Simulation summary

Sc2SeSCl2 (Pmm2)
functional: r²SCAN+rVV10
energy of mixing from ScSCl and ScSeCl in the Pmmn structure: 9.543 meV/atom